We ran HSE06 on r2SCAN geometries on an extra Rh atom in hydrogenated amorphous silicon carbonitride (SiCN:H) with 21% H (charge +3, Fermi level at mid-gap, mean over cells' lowest sites) (remark: not checked against measurements; the glass is a bond-switching model; the guest binds to a flaw of the glass in some cells) and found that its solution energy (against a free Rh atom) is -1.76 eV.
When a shorted metal-ferroelectric-metal structure of Pca2_1 ZrO2(001) with W(110) as top and bottom electrodes (8 cation planes thick, bcc W strained to fit the film, abrupt single-domain model, polarization counted from cubic fluorite, with 1/2 O removed and 1/2 F added for each outermost cation at its top interface, polarized away from the top interface, at the interface that the polarization points away from) is calculated with r2SCAN+rVV10 (remark: not checked against measurements), the areal density of contacts from the film's Zr to the electrode's W is 22.5 per nm², the shortest length of contacts from the film's Zr to the electrode's W is 2.96 Å and the mean length of contacts from the film's Zr to the electrode's W is 3.49 Å.
We ran rev-vdW-DF2//r2SCAN+rVV10 on the reaction BCl3 → BCl2* + Cl* (dissociative adsorption) on bare m-HfO2(-111) (periodic cell with a 1.31 nm² cross section) (remark: not checked against measurements) and found that its adsorption energy before reaction (negative if bound) is -2.63 eV, its reaction energy (from the separated reactants to the product) is -2.54 eV and its reaction energy (from the separated reactants to the product, at the best site found) is -2.59 eV.
We ran r2SCAN on r2SCAN+rVV10 geometries on a free-standing (001) film of 6 cation layers cut from polar orthorhombic (Pca21) ZrO2 (polar axis c, 1×2 cell, with 2 × (OH⁻ added on the positive face and H⁺ added on the negative face), doped with 1 La for Zr and 1 F for O per 53 Å² cell, dopants in the outermost cation layer at the polarization's positive face) (remark: not checked against measurements) and found that its solution energy (taking up hexagonal La2O3 and HF and giving off monoclinic ZrO2 and H2O) is -2.262 eV per La.
When an N atom (bonded to 1 Ge at 1.79 Å and 3 Ga at 1.97 to 2.01 Å; bonded to the added Ge; 1.6 Å into the GaN from the interface at the Ga face (0001) of GaN) at a Ga dangling bond (backed by three N) with Ge in place of the Ga (charge +2; 1.2 Å into the GaN from the interface at the Ga face (0001) of GaN) in a stack of GaN with SiO2 films on its polar faces is calculated with HSE06 ΔSCF (remark: atoms' shifts narrowly missed their lab check; one small model of the interface), the core-level N 1s binding-energy shift (relative to the same atom without the defect) is 2.16 eV.
When a Ga atom (bonded to 5 O; 3.57 Å from the defect) at an O vacancy (charge 0; the missing O was bonded to 1 In, 1 Ga and 1 Zn; nearest metals Ga at 1.7 Å, Zn at 1.9 Å, In at 2.4 Å, Zn at 3.0 Å and Zn at 3.5 Å) in amorphous In-Ga-Zn oxide (In:Ga:Zn = 4:2:3) is calculated with r2SCAN meta-GGA (remark: such values missed their lab check; a learned potential made the glass), the quadrupole coupling C_Q of ⁷¹Ga is 18.8 MHz and the field-gradient asymmetry η is 0.30.
When near-interface Si dangling bond (back bonds: 2 Si, 1 O) in Al2O3 on Si(001) (0.6 Å into the Si from interface 2, the lower (001) face of Si against Al2O3, total charge 0, reaction: Si-F + H2O → Si-OH + HF) is calculated with r2SCAN meta-GGA (remark: one path at one site in one model; an end point may not be fully relaxed; the path dips below its end; only H's modes are counted, with one too many at the saddle; not checked against measurements), the zero-point correction to the forward barrier (with hydrogen) is -0.040 eV, the zero-point correction to the forward barrier (with deuterium) is -0.028 eV, the zero-point correction to the reverse barrier (with hydrogen) is 0.010 eV, the zero-point correction to the reverse barrier (with deuterium) is 0.007 eV, the zero-point correction to the reaction energy (with hydrogen) is -0.050 eV and the zero-point correction to the reaction energy (with deuterium) is -0.035 eV.
We ran r2SCAN on HSE06 geometries on a carbon–vacancy defect pair (C_{N}–V_{B}) in BN in F-43m (charge -1, spin 1/2, about Cs symmetry, nucleus: B with 4 N at 1.50 to 1.58 Å, 1.5 Å from the atom with the most spin, mean of 2 alike) (remark: in a test radical the isotropic part was over 25% off the all-electron value) and found that its isotropic ¹¹B hyperfine coupling a is -15.6 MHz and its axial ¹¹B hyperfine coupling b (A∥ = a + 2b) is 1.75 MHz.
When atomic S on the Mo(111) surface (1.9 S atoms/nm², most stable site) is calculated with BEEF-vdW on rescaled rev-vdW-DF2 geometries (remark: the same calculation in rev-vdW-DF2 missed its lab check on pure metals), the adsorption energy (S taken from gaseous H2S minus H2, negative if exothermic) is -2.58 eV.
When S/Nb(110) with 9.8 S atoms nm⁻² adsorbed on the originally clean surface (lateral cell area of 0.92 nm²) is calculated with r2SCAN+rVV10 (remark: a rebuilt layer, which a real surface needn't reach), the mean Bader charge before the modification (lifted surface Nb bonded to 6 S of the added atoms) is -0.10 e, the mean Bader charge after the modification (lifted surface Nb bonded to 6 S of the added atoms) is 1.40 e, the mean length of the intact back bonds to Nb before the modification (lifted surface Nb bonded to 6 S of the added atoms) is 2.852 Å and the mean length of the intact back bonds to Nb after the modification (lifted surface Nb bonded to 6 S of the added atoms) is 2.980 Å.
We ran a mean-field microkinetic model on optB88-vdW//rev-vdW-DF2 (worse than guessing on published processes) on nickel thermal ALD on the Ni(111) surface by alternating Ni(CO)4 and O3 pulses (doses: 10 Pa for 2 s then 100 Pa for 10 s, with 5 s purges) (remark: this model missed its lab check; the growth of metal is probably false, as such processes give oxides; the model has no sink for the precursor's carbon, so any that stays limits growth; saturation is unsure, as dense layers rebuild the surface; unlimited, CVD-like growth from an endless supply of gas) and found that its net Ni growth per cycle (100 °C) is 14 atoms/nm² and its net Ni growth per cycle (200 °C) is 5400 atoms/nm².
When γ-InSe (R3m) with 3.12 at.% of the Se sublattice occupied by Br (5.3×10^20 cm^-3) (bulk layered structure, periodic neutral dopants, site beside 3 In in the upper half of the layer (along z), host r2SCAN+rVV10 lattice, Wyckoff site symmetry 3m, SOC off) is calculated with r2SCAN on r2SCAN+rVV10 geometries (remark: the same calculation in HSE06 missed its lab check; another form is close in energy, and other methods may prefer it), the calculated change in the band gap (undoped host with as many electrons in jellium) is -0.005 eV.
We ran HSE06 hybrid DFT on a lithium–tin defect pair (Li_{Zn}–Sn_{Zn}) in wurtzite ZnO (most stable configuration of each charge state) (remark: not checked against measurements) and found that its relaxation volume (charge +1, Fermi level at the valence band top) is 7.5 Å³, its relaxation volume (charge +1, Fermi level at the conduction band bottom) is 10.1 Å³, its slope of the formation energy with tensile biaxial strain in the (001) plane (charge +1, Fermi level at the valence band top) is -155 meV/%, its slope of the formation energy with tensile strain under uniaxial stress along [100] (charge +1, Fermi level at the valence band top, minimum over orientations) is -44 meV/% and its slope of the formation energy with tensile strain under uniaxial stress along [100] (charge +1, Fermi level at the valence band top, maximum over orientations) is -43 meV/%.
When the second transition state (TS2) in the mechanism by which HBr cleaves the In–Sb bond of In(OH)2(H2O)-SbH2 (a cluster representing InSb) in water (3 further explicit waters, etchant at 1 mol/L, its parts already together, a path on which the metal first binds the new group; at this point: H transfer) is calculated with ωB97M-V/SMD//B3LYP-D4, the In-Sb Wiberg bond order (bond to the leaving group) is 0.79, the intrinsic atomic orbital charge on the central In is 1.16 e and the intrinsic atomic orbital charge on the leaving Sb is 0.41 e.
We ran HISS on a near-interface H-decorated C_Si defect in the polar-face SiO2/4H-SiC stack (6.4 Å from the SiO2/4H-SiC(000-1) C-face interface (interface 2), on the 4H-SiC side) (remark: one site in one model; shallow levels aren't counted; the passivant doesn't stay bonded at the defect) and found that its stable charge with the Fermi level at the VBM of 4H-SiC is 1 e and its stable charge with the Fermi level at the CBM of 4H-SiC is -1 e.
When H on C's site in 4H-SiC in P63mc (4H polytype, quasi-cubic (k) C site, charge -1, H relaxed off the site, no free-carrier scattering, 1e20 defects/cm³) is calculated with PBEsol (partly with r2SCAN force constants) + T-matrix and Boltzmann transport (remark: the same calculation in r2SCAN missed its lab check on dopants that give free carriers; the defect's scattering is probably a little low; from a small supercell, whose images affect the defect strongly; rough, as a distortion around the defect is nearly unstable), the lattice thermal conductivity at 300 K (perpendicular to c) is 101 W/(m K) and the lattice thermal conductivity at 300 K (along c) is 100 W/(m K).
When aluminum-site rhenium (Re_{Al}) in corundum (Al2O3) (total magnetization (μB): 2 for q = +2, 3 for q = +1) is calculated with HISS (remark: this method missed its lab check), the transition level above valence band (+2/+1) is 2.36 eV and the transition level below conduction band (+2/+1) is 7.08 eV.
When a strontium–strontium defect pair (Sr_{Hf}–Sr_{Hf}) in ordered Hf0.5Zr0.5O2 in Pc (ordered alloy, ground-state structure in each charge state) is calculated with DD-r2SCAN (remark: not checked against measurements), the relaxation volume (charge -2, Fermi level at the valence band top) is 27.1 Å³, the relaxation volume (charge -2, Fermi level at the conduction band bottom) is 22.8 Å³, the slope of the formation energy with tensile biaxial strain in the (001) plane (charge -2, Fermi level at the valence band top) is -476 meV/% and the slope of the formation energy with tensile strain under uniaxial stress along [100] (charge -2, Fermi level at the valence band top) is -142 meV/%.
When the reaction Co(C5H5)(CO)* → Co(C5H5)* + CO* (further dissociation; following CoCp(CO)2 → Co(C5H5)(CO)* + CO*; the grafted Co is bonded to four Co of the surface) on adsorbate-free Co(0001) (0.84 nm² slab cell) is calculated with r2SCAN+rVV10, the zero-point correction to the activation barrier is -0.02 eV and the zero-point correction to the reaction energy is -0.03 eV.
When Na on Au's site in Au in Fm-3m is calculated with RPBE on r2SCAN geometries (remark: not checked against measurements), the solution energy (against bulk Na) is -0.72 eV.
We ran r2SCAN meta-GGA on an O atom (bonded to 3 Ga; 2.85 Å from the defect) at an O vacancy (charge +2; the missing O was bonded to 2 In and 2 Ga; nearest metals Ga at 2.1 Å, In at 2.3 Å, Ga at 2.4 Å, In at 2.7 Å and Ga at 3.3 Å) in amorphous In-Ga-Zn oxide (In:Ga:Zn = 2:3:1) (remark: such values missed their lab check; a learned potential made the glass) and found that its quadrupole coupling C_Q of ¹⁷O is 6.13 MHz and its field-gradient asymmetry η is 0.53.
We ran r2SCAN+rVV10 on Ca-Ti co-doped wurtzite GaN with 8.33% Ca and 8.33% Ti on the cation sites ((0001) growth plane, 0% biaxial strain, disorder represented by a single quasi-random Ga40Ca4Ti4N48 supercell) and found that its effective coordination number of N is 3.8 and its mean bond length of N is 1.954 Å.
We ran LAK on r2SCAN geometries on a Ga atom (neighbours O at 1.83, 1.87 and 1.88 Å; H at 1.58 Å; nearest metal In at 3.04 Å; 1.58 Å from the defect) at an O vacancy holding one H (charge -1; as H on metal; the missing O was bonded to 1 Ga and 3 Zn; nearest metals Zn at 1.7 Å, Ga at 2.1 Å, Zn at 2.5 Å, Zn at 2.8 Å and In at 2.8 Å) in In-Ga-Zn oxide (amorphous, 2:1:2 metal atomic ratio) (remark: such values missed their lab check; a learned potential made the glass; it may ionize in a larger cell; metals trap two of the electrons, and in HSE06 such forms are almost never as stable as charge +1) and found that its quadrupole coupling C_Q of ⁷¹Ga is 19.0 MHz and its field-gradient asymmetry η is 0.79.
When the band of the Si-O stretch of O bonded to La and Si (the higher in wavenumber of 2 such; one mode per cell) at the reacting site before the step La-O-H* + HfCl4 → La-O-HfCl3* + HCl (earlier: LaCp3 binds at O-H and loses Cp as CpH, then H2O replaces the grafted group's Cp with OH, releasing CpH (twice)) on OH-terminated α-cristobalite SiO2(101) with 4.9 single Si-OH groups per nm² (lateral cell size 1.6 nm²) is calculated with r2SCAN+rVV10 (remark: such values missed their lab check in r2SCAN+rVV10; other bonds also changed, which the equation doesn't show), the harmonic wavenumber is 1084 cm-1 and the harmonic wavenumber with D in place of H is 1082 cm-1.
When V_As near the Al2O3/In0.5Ga0.5As(110) interface (distance into In0.5Ga0.5As from interface 1 of 5.0 Å, interface 1 being the upper (110) face of In0.5Ga0.5As against Al2O3, neighbours 2 Ga + 2 In) is calculated with TASK (remark: one site in one model; one charge is only metastable; includes a wider rearrangement of the stack; the same calculation in HSE06 missed its lab check), the transition level above valence band of In0.5Ga0.5As (0/-1) is -0.03 eV.
We ran LAK on r2SCAN geometries on an O atom (bonded to 3 Ga; 2.45 Å from the defect) at an O vacancy with two H 4.0 and 5.8 Å away (charge +2; as one H on metal and a hydroxyl; the missing O was bonded to 3 Ga; the metals nearest to the vacant site are Ga at 2.1 Å, Ga at 2.2 Å, Ga at 2.6 Å, Ga at 2.8 Å and Ga at 3.0 Å) in amorphous indium gallium oxide with an atomic In:Ga ratio of 1:5 (remark: such values missed their lab check; a learned potential made the glass; includes a lasting rearrangement of the glass) and found that its quadrupole coupling C_Q of ¹⁷O is 5.18 MHz.
We ran r2SCAN+rVV10 on Zn-Ti co-doped wurtzite Al0.67Sc0.33N with 8.33% Zn and 8.33% Ti on the cation sites (zero stress, single Al24Sc16Ti4Zn4N48 SQS, homogeneous polarization switching via the nonpolar h-BN-like phase) (remark: not checked against measurements) and found that its switching barrier is 46.7 meV per formula unit, its energy of the reversed state relative to the start, with the dopants left in place is 10.7 meV per formula unit and its spontaneous polarization (half the charge switched along c) is 102.2 μC/cm².
When aqueous [Zr(C4H4O4)(OH)2(H2O)2] (distorted octahedral, singlet, ligand bound by 2 carboxyl O; ligand, in any protonation state: succinate) is calculated with B3LYP-D4/C-PCM with no outer waters, the shortest bond length from Zr to the ligand's carboxyl O is 2.090 Å, the longest bond length from Zr to the ligand's carboxyl O is 2.122 Å, the bond length from Zr to hydroxide is 1.976 Å, the shortest bond length from Zr to water is 2.284 Å and the longest bond length from Zr to water is 2.352 Å.
When an O atom (bonded to 1 Ga and 2 Zn; 2.97 Å from the defect) at an O vacancy (charge 0; the missing O was bonded to 1 Ga and 3 Zn; nearest metals Zn at 1.6 Å, Zn at 1.6 Å, Zn at 1.9 Å, Ga at 2.2 Å and Ga at 3.2 Å) in amorphous gallium zinc oxide with an atomic Ga:Zn ratio of 1:1 is calculated with LAK on r2SCAN geometries (remark: such values missed their lab check; a learned potential made the glass), the quadrupole coupling C_Q of ¹⁷O is 3.94 MHz.
When the reaction Sc(cyclo[CCHCHCHCH])(Me-amd)(Cp)* → Sc(Me-amd)(Cp)* + cyclo[CCHCHCHCH]* on Sc/Si-terminated ScSi(010) (axes c < a < b) (Me-amd: N,N'-dimethylacetamidinate) is calculated with harmonic transition-state theory on optB88-vdW//rev-vdW-DF2 (remark: the same calculation in rev-vdW-DF2 missed its lab check on barriers; the saddle is mainly another motion than the bond's breaking), the log10 of the backward rate constant in s⁻¹ (300 °C, per site at unit coverages) is 9.8.
When the reaction N(surface) + 3/2 F2(g) → 3 F(surface) + 1/2 N2(g) on initially bare GaN(10-10) after substitution of 4.1 N per nm², each by 3 F (lateral cell area of 0.99 nm²) is calculated with rev-vdW-DF2//r2SCAN+rVV10 (remark: not checked against measurements), the mean reaction energy (from zero up to this coverage) is -10.45 eV.
We ran HSE06-D3(BJ)//r2SCAN+rVV10 on the etch step (*N)2(*NH)SiF + HCl(g) → (*N)(*NH)SiClF + *NH (HCl breaking the Si-N back bond (to *N)) on OH/NH-terminated β-Si3N4(0001) (6.0 OH/nm², 6.0 NH/nm²) (periodic slab with a lateral area of 1.50 nm²) (remark: not checked against measurements; the surface is metastable, as it has a lower form) and found that its adsorption energy before reaction (negative if bound) is -0.36 eV.